Computed values

RPBE//rev-vdW-DF2 predicts that the reaction Ta(HBr)N* → TaN* + HBr* on N-terminated ε-TaN(10-11) (remark: this method puts whole depositions too far uphill) has a ΔE<sub>rxn</sub> (species adsorbed separately) of -0.11 eV.
ωB97M-V/SMD//B3LYP-D4 with no outer waters gives the aqueous-phase ligand substitution [Cd(H<sub>2</sub>O)<sub>7</sub>]²⁺ + C<sub>4</sub>H<sub>4</sub>O<sub>6</sub>²⁻ → [Cd(C<sub>4</sub>H<sub>4</sub>O<sub>6</sub>)(H<sub>2</sub>O)<sub>5</sub>] + 2 H<sub>2</sub>O (ligand, in any protonation state: L-tartrate) (remark: this method missed its lab check; the method's mean absolute error on like measurements is 8.1 log units) a log10 of the stability constant at 25 °C of 6.9 and a ΔG° of reaction at 25 °C of -39.6 kJ/mol.